formula, space group, functional, volume per atom [Å^3/atom]
trigonal europium zinc phosphide EuZn2P2, "P-3m1, no. 164", HSE06 hybrid DFT, 20.3